Computed values

r²SCAN+rVV10 run on polar orthorhombic (Pca21) Hf0.5Zr0.5O2 with Ge on 6.25% of the cation sites, (001) film at -1% biaxial strain, one quasi-random Hf15Zr15Ge2O64 cell finished: average dynamical charge of Ge, Born (transverse) = 4.44 e, average dynamical charge of Hf, Born (transverse) = 5.24 e, average dynamical charge of Zr, Born (transverse) = 5.31 e, average dynamical charge of O, Born (transverse) = -2.61 e
r²SCAN+rVV10 run on ZrO2:Ge (6.25 cat%) in the monoclinic P21/c phase, clamped to the polar phase's (111) plane at 0% biaxial strain, in its own lowest orientation, one quasi-random Zr30Ge2O64 cell (remark: the monoclinic phase is strongly distorted) finished: average dynamical charge of Ge, Born (transverse) = 4.42 e, average dynamical charge of Zr, Born (transverse) = 5.34 e, average dynamical charge of O, Born (transverse) = -2.64 e
r²SCAN+rVV10 run on Ge/Ti co-doped tetragonal Hf0.5Zr0.5O2 (P42/nmc) with 3.12% Ge and 3.12% Ti on the cation sites, stress-free, one quasi-random Hf15Zr15GeTiO64 cell (remark: the cell is held, and may deform if free) finished: average dynamical charge of Ge, Born (transverse) = 3.91 e, average dynamical charge of Hf, Born (transverse) = 5.31 e, average dynamical charge of Zr, Born (transverse) = 5.40 e, average dynamical charge of Ti, Born (transverse) = 5.14 e, average dynamical charge of O, Born (transverse) = -2.65 e
r²SCAN+rVV10 run on Hf0.5Zr0.5O2:Ge (6.25 cat%) in the monoclinic P21/c phase, stress-free, one quasi-random Hf15Zr15Ge2O64 cell finished: average dynamical charge of Ge, Born (transverse) = 4.44 e, average dynamical charge of Hf, Born (transverse) = 5.15 e, average dynamical charge of Zr, Born (transverse) = 5.25 e, average dynamical charge of O, Born (transverse) = -2.58 e